Calculated properties

| Formula | Symmetry | Case | Theory | Remark | Result |
|---|---|---|---|---|---|
| AlN (aluminium nitride) | - | K dopant on an Al site (K_{Al}), charge -1, spin 1/2, about Cs symmetry, nucleus: Al with 4 N at 1.86 to 1.89 Å, 1.88 Å from the atom with the most spin, mean of 2 alike | hybrid DFT (HSE06) | - | ²⁷Al nuclear quadrupole coupling constant (NQCC) -4.88 MHz; EFG asymmetry (V_xx − V_yy)/V_zz 0.82; ∫(ρ↑ − ρ↓) dV over the atom's Voronoi cell -0.004 electrons; site-projected net spin of s character (PAW sphere) -0.003 electrons; spin-up minus spin-down p occupation in the atom's PAW sphere -0.006 electrons; integrated d spin density inside the atomic PAW sphere 0.003 electrons |
| amorphous oxide of Ga and Zn in the atomic ratio 5:1 | - | O atom (bonded to 3 Ga; 3.02 Å from the defect) at interstitial H (charge -1; as H on metal; nearest metals Ga at 1.5 Å, Ga at 2.5 Å, Ga at 2.8 Å, Ga at 2.9 Å and Ga at 2.9 Å) | DFT (r2SCAN) | not checked against measurements; a learned potential made the glass; usually not the lowest form at this charge; includes a lasting rearrangement of the glass; without the cell's charged background, about 0.2 eV higher per unit of positive charge; with the core hole its sign may differ | initial-state O 1s core-level binding energy shift relative to the O average in the defect-free film 0.63 eV; initial-state oxygen 1s core-electron binding energy minus that of the same atom without the defect -0.06 eV |
| bilayer of GaSe-type Ga2SSe (Se-Ga-Ga-S from the bottom) on GaSe in AbbA CbbC stacking | - | sites lettered from the bottom, anions in capitals, strained to a common lattice | r2SCAN+rVV10 | not checked against measurements | relative energy with respect to AbbA BaaB stacking 3.68 meV per unit cell; van der Waals gap (distance between facing atomic planes) 3.317 Å; potential step (top vacuum minus bottom vacuum) -220.4 mV; ω_shear (rigid layers) 12.9 cm⁻¹; rigid-layer compressional mode frequency 24.5 cm⁻¹; interlayer electron transfer (bottom to top) 0.01 ×10¹² cm⁻² |
| NiAl | Pm-3m | Mn-O pair (Mn on Al's site and O off-centre on a vacant Ni site), CsCl type structure, 108-site supercell, 2.11 Å apart, on lattice sites 2.48 Å apart, sharing 3 host neighbours, O beside 3 Al and 1 Ni | DFT (r2SCAN) | - | closest O-Al contact 1.91 Å; distance of the oxygen atom from its nominal lattice position 1.20 Å |
| aqueous oxidation of the Si-As bond of SiH2(OH)-AsH2 (a cluster model of arsenic-doped silicon) by H2O2 with HCl | - | 3 further explicit waters, etchant at 1 mol/L, its parts already together, an alternative to the lowest path found, multistep oxidation | PBE0-D3(BJ)/SMD//B3LYP-D4 | this method missed its lab check | free energy of activation ΔG_act (25 °C, max. rise from reactants or any prior minimum) 74.9 kJ/mol |
| gas-phase dissociative electron attachment e⁻ + InMe2(iBu) → InMe(iBu)⁻ + CH3 | - | - | CCSD(T)//ωB97X-D3(BJ) | not checked against measurements | thermodynamic threshold energy at 0 K 1.33 eV |
| an extra Ir atom in amorphous GeSe | - | charge -1, mean over cells' lowest sites | DFT (r2SCAN) | a learned potential made the glass | Q_B(Ir) -0.34 e; N↑ − N↓ 0.0 μB |
| dissociation of aqueous [Ag(CH2N5)(H2O)] into H⁺ and [Ag(CH2N5)(OH)]⁻ | - | ligand, in any protonation state: 5-aminotetrazolate | PBE0-D3(BJ)/SMD//B3LYP-D4 with 12 explicit outer waters | the same calculation in ωB97M-V/SMD missed its lab check; the method's mean absolute error on like measurements is 2.2 log units | acidity constant pK_a at 25 °C 8.5 |
| CoSi2 (cobalt disilicide) | Fm-3m | one extra In atom, having taken the site of one Si, which it pushed off | DFT (r2SCAN) | not checked against measurements; a lower pair with a displaced host atom isn't counted | relative formation energy of In (most stable site = 0) under extreme Co-rich conditions, at which a native defect forms at no energy cost 1.54 eV; relative formation energy of In (most stable site = 0) under extreme Si-rich conditions, at which a native defect forms at no energy cost 1.07 eV; defect formation energy relative to the lowest-energy In site, with chemical potentials halfway between their extremes 1.30 eV |
| amorphous oxide of In and Ga in the atomic ratio 1:5 | - | O atom (bonded to 3 Ga; 3.56 Å from the defect) at interstitial H (charge -1; as a hydroxyl; nearest metals Ga at 2.4 Å, Ga at 2.5 Å, Ga at 2.5 Å, Ga at 2.7 Å and Ga at 2.8 Å) | LAK on r2SCAN geometries | such values missed their lab check; a learned potential made the glass; metals trap two of the electrons, and in HSE06 such forms are almost never as stable as charge +1; the sign means little, as η is near 1 | ¹⁷O C_Q 4.47 MHz |
| amorphous Ga-Zn oxide (Ga:Zn = 1:1) | - | Ga atom (bonded to 4 O at 1.82 to 1.87 Å), defect-free, quenched sample 7 | DFT (r2SCAN) | such values missed their lab check; a learned potential made the glass | nuclear quadrupole coupling constant C_Q of ⁷¹Ga 8.7 MHz; electric-field-gradient (EFG) asymmetry η 0.69 |
| Si3H8* → SiH3SiH2SiH2* + H* on Ni/Si-terminated NiSi(111) with 1.7 preadsorbed CH2CHCH2 per nm² | - | 1.16 nm² cell | optB88-vdW//rev-vdW-DF2 | the same calculation in rev-vdW-DF2 missed its lab check on clean surfaces' barriers; the saddle has no imaginary mode on a rigid slab; the saddle is mainly another motion than the bond's breaking | E_a from the adsorbed reactant 0.16 eV; reverse reaction barrier with respect to separately adsorbed products 1.36 eV |
| clean (110) surface of molybdenum | - | N atom (bonded to 2 C and W, and to Mo of the surface) of intact adsorbed W(NtBu)2(NMe2)2, coverage 0.65 per nm² | RPBE ΔSCF on r2SCAN+rVV10 geometries | not checked against measurements; partly dissociated, with a bond stretched by over 18%; at best metastable, as a reacted form is lower | core-level N 1s binding-energy shift (relative to N bonded to 2 C and W in gaseous W(NtBu)2(NMe2)2, after adding the adsorbate-free surface's work function) -0.63 eV |
| β-Si3N4 | P63/m | P on N's site, 6h N site, neutral, P relaxed off the site | HSE06 (partly with r2SCAN force constants) + T-matrix | not checked against measurements; this method makes the pure crystal's conductivity far too high | first (lowest) phonon-scattering resonance frequency, from phase shifts, whether sharp or broad 4.9 THz |
| rhombohedral BaTiO3 | R3m | Si on O's site | DFT (r2SCAN) | this charge state isn't settled | net atomic charge of Si from Bader analysis, defect charge state -2 -0.82 e |
| clean (111) surface of rhodium | - | band of the Mo-F stretch of F bonded to Mo and Rh (mixed with the skeletal bend at Rh bonded to F and 9 Rh; the lower in wavenumber of 2 such; one mode per cell) at the reacting site after the step MoF6 → MoF5* + F*, 1.0 nm² cell | rev-vdW-DF2 | not checked against measurements; the product may have lower forms | surface-normal component of the infrared intensity per cell 0.1 km/mol |
| α-aluminum(III) oxide | R-3c | pair made of an Y dopant on an Al site and a La dopant on an Al site (Y_{Al}–La_{Al}), charge +2, spin 1, about C1 symmetry, nucleus: Al with 5 O at 1.78 to 2.01 Å, 2.28 Å from the atom with the most spin | hybrid DFT (HSE06) | the isotropic part lacks core polarization | isotropic component of the aluminum-27 hyperfine interaction -8.97 MHz; ²⁷Al anisotropic hyperfine constant b (A∥ = a + 2b) -0.19 MHz |
| (101) surface of α-cristobalite SiO2 bearing 2.4 trimethylsiloxy and 2.4 OH groups per square nanometer | - | N atom (in a molecule with no bond to the surface; bonded to 2 C and Si; one of 3 alike) of intact adsorbed SiH(NMe2)3, coverage 0.61 per nm² | HSE06 ΔSCF on r2SCAN+rVV10 geometries | its lab check passed, but had no case like this; one of several forms of this termination | binding energy E_b of the nitrogen 1s level with respect to the vacuum level of the surface without adsorbates (calibrated to one measured line) 403.48 eV |
| selenium grain-boundary diffusion along the CSL Σ5 (210)[001] symmetric tilt boundary in face-centred cubic silver | - | - | DFT (r2SCAN) | this method missed its lab check; may depend on the cell's width | E_m of the Se interstitial/interstitialcy along [001] 0.74 eV |
| Ru(0001), with a quarter layer of O in hcp hollows (2×2) | - | surface Ru atom (bonded to 9 Ru, and to N of the adsorbate; 1.2 Å below the adsorbate-free surface's top heavy atom) beside intact adsorbed MeNH2, coverage 0.99 per nm² | r2SCAN+rVV10 | - | length of the shortest ruthenium–ruthenium bond 2.59 Å; longest Ru–Ru bond length 2.72 Å; ruthenium–nitrogen bond distance to the adsorbate 2.21 Å |
| Si(SiH3)3-SiH3 + CH3CO3H + HF in water, oxidation at the Si-Si bond (cluster model of silicon) | - | 3 further explicit waters, etchant at 1 mol/L, its parts already together, multistep oxidation | LC-ωPBE-D3(BJ)/SMD//B3LYP-D4 | this method missed its lab check | Gibbs free energy of association of the separated reactants into the reactant complex at 25 °C 20.0 kJ/mol; ΔG at 25 °C from the separated reactants to the first transition state (Si–O bond formation with hydrogen transfer) 115.0 kJ/mol; Gibbs free energy of the intermediate (bond intact) relative to the separated reactants at 25 °C 100.7 kJ/mol; ΔG(TS2) vs. separated reactants (Si–O formation, Si–Si and O–O scission, H transfer, 25 °C) 127.0 kJ/mol; Gibbs free energy of the product complex relative to the separated reactants at 25 °C -442.6 kJ/mol |
| CH3CH2OH* → CH3CHOH* + H* on Ir(111) at an hfac precoverage of 1.9 nm⁻² | - | 1.61 nm² cell, hfac: hexafluoroacetylacetonate | optB88-vdW//rev-vdW-DF2 | not checked against measurements | reaction energy for separately adsorbed reactants and products 0.19 eV |
| stibnite diantimony trisulfide | Pnma | interstitial Ru atom (Ru_{i}) | r2SCAN+rVV10 | - | d_min(Ru–S), q = +6 2.18 Å; d_min(Ru–S), q = +3 2.44 Å; d_min(Ru–S), q = +2 2.44 Å; d_min(Ru–S), q = -2 2.32 Å; d_min(Ru–S), q = -4 2.26 Å |
| amorphous InGaZnO4 (cooled at 270 K/ps) | - | O atom (of a hydroxyl; neighbours Ga at 1.85 Å (which has 4 O), Ga at 1.99 Å (5 O); H at 0.982 Å; 0.98 Å from the defect) at interstitial H (charge +1; as a hydroxyl; nearest metals Ga at 2.3 Å, Zn at 2.5 Å, Zn at 2.6 Å, Ga at 2.6 Å and Zn at 2.8 Å), 1 eV broadening, energy scale calibrated to ZnO's measured peak | r2SCAN with half a core hole | such values missed their lab check; a learned potential made the glass; includes a lasting rearrangement of the glass | onset energy of the oxygen K-edge NEXAFS spectrum at the 0.25 Mb level 534.07 eV; center of gravity of the O K-edge absorption from 528 to 548 eV 540.70 eV; energy position of peak 1 of 4 in the O K-edge X-ray absorption near-edge structure 536.3 eV; photon energy of O K-edge absorption peak 2 of 4 540.8 eV; energy of the 3rd of 4 absorption maxima at the oxygen K edge 544.3 eV; photon energy of the 4th of 4 absorption maxima at the oxygen K edge 545.7 eV |
| V2AlC (vanadium aluminium carbide) | P6_3/mmc | vacancy-mediated migration of Ca, on Al's site, paired with a vacancy of Al | DFT (r2SCAN) | - | transition-state calcium magnetic moment 0 μB; transition-state relaxation volume 12.0 Å3; minimum Ca-V distance at the transition state 2.64 Å; minimum Ca-Al distance at the transition state 2.87 Å |
| Cu3Al | Pmmn | freestanding nanowire (growth direction [100], diameter 0.63 nm), with the a axis shorter than b, 11 atoms per repeat, as Al3Cu8, 300 K, current along the wire | RPBE on rescaled r2SCAN geometries | not checked against measurements | ballistic Landauer conductance at μ − E_F = -0.2 eV 4.16 G₀; ballistic Landauer conductance at μ − E_F = -0.1 eV 4.02 G₀; ballistic Landauer conductance at μ − E_F = +0.1 eV 4.90 G₀; ballistic Landauer conductance at μ − E_F = +0.2 eV 4.65 G₀ |
| diamond cubic Si | Fd-3m | O on Si's site, net spin 0 μB at charge 0 and 1 μB at charge -1 | r2SCAN + one-dimensional multiphonon theory with HSE06 coupling | it has rearranged away from the named sites; from an extrapolated curve; such values missed their lab check badly, and real capture can be far faster | direct multiphonon electron capture cross-section at 300 K, charge state 0 4.9e-15 cm² |
| the first intermediate in the aqueous cleavage of the Sc-O bond of Sc(OH)F(H2O)-OSc(OH)2(H2O) (a cluster model of Sc2O3) by H2O2 (keeping its O-O bond) | - | 3 further explicit waters, etchant at 1 mol/L, a path on which the metal first binds the new group; at this point: with the bond whole and a new group other than water on the metal | ωB97M-V/SMD//B3LYP-D4 | - | bond order (Wiberg) of the Sc–O linkage to the departing fragment 0.51; IAO-derived charge of the scandium center 1.40 e; IAO charge on the leaving O -0.82 e |
| gas-phase ion-pair formation e⁻ + SnEt4 → SnEt3⁺ + C2H5⁻ + e⁻ | - | - | CCSD(T)//ωB97X-D3(BJ) | not checked against measurements | thermodynamic threshold energy at 0 K 9.21 eV |
| Ru2Al3 | I4/mmm | phosphorus trapped by the aluminum vacancy, the lowest of the inequivalent Al sites, P next to 5 Ru and 5 Al | DFT (r2SCAN) | - | ħω_min of the three P normal modes (frozen host) 38 meV; energy quantum of the second-highest of the three localised phosphorus vibrations with the host held fixed 40 meV; energy of the highest of the three local vibrational modes of P in a frozen host lattice 40 meV |
| monoclinic HfO2 | P21/c | Y on Hf's site next to interstitial Cu, in its lowest form at each charge | DD-r2SCAN | not checked against measurements | P_min (q = +2, E_F at VBM), lowest principal value of the elastic dipole tensor P_ij (P > 0 for expansion) 11.6 eV; elastic dipole tensor, middle principal component, q = +2, E_F at VBM, positive if the defect expands the lattice 17.1 eV; largest principal elastic dipole component, q = +2, Fermi level referenced to and set at the VBM (positive sign for lattice dilation) 24.5 eV |
| GaAs (F-43m) with Sn on 6.25% of the As sites (1.4×10²¹ cm⁻³) | - | periodic array of neutral dopants, at the undoped r2SCAN lattice, no spin-orbit coupling | LAK on r2SCAN geometries | not checked against measurements | number of free holes contributed by each dopant atom 1 |